With PET-OMat-S+D3(BJ) (machine-learned potential), we obtain for germanium diarsenide (GeAs2) (Pbam, #55) a mean atomic volume of 22.6 Å^3/atom.
With DFT-LDA, we obtain for the (100) surface of LaNi2BiAs (P4/nmm) (4.4 Å film) (remark: doubtful: the cells may differ in a second way, such as a distortion that only some of them made, so their differences needn't come from the stated change) an electronic density of states near the Fermi level (within about 0.2 eV) of 0.726 states/eV per atom.